First-principles data

BaSrMgWO6 (space group F-43m) by PBEsol → rigidity modulus 84 GPa, Young's modulus 210 GPa
Ag₂TeF₆ (space group P4₂/mnm) by HSE06 → computed min. direct gap 4.40 eV, computed SOC-corrected band gap 3.86 eV
MgZnSe2 (space group I-42d), neutral Se vacancy, Se-rich by HSE06 → formation energy E_f 4.07 eV
double perovskite Ca₂CrTaO₆, (001) slab by r²SCAN+U (remark: with the H2O split) → cation-site H₂O adsorption energy -1.73 eV, CO adsorption energy minus H₂O adsorption energy on a metal/metalloid cation 1.01 eV
Li₂CdSiSe₄ (space group I-42m) by r²SCAN+rVV10 (remark: with most of the surface rearranged) → elongation of the crystal's equilibrium form 1, Wulff shape flatness 1.21, Wulff area ratio A_{hkl}/A_total for the dominant form 32 %, surface energy weighted by Wulff facet area fractions 0.58 J/m², 5 nm particle formation energy -0.842 eV per atom, sphericity (Wulff construction) 0.97
CdAlSbS (space group I2₁2₁2₁) by HSE06 → formation energy -0.53 eV per atom
MnO₂ (space group I4/m) by r²SCAN+U+rVV10 → rigidity modulus 44 GPa, Young's modulus 120 GPa
SrWO₄ (space group P4/nbm) by HSE06 → computed electronic band gap 5.36 eV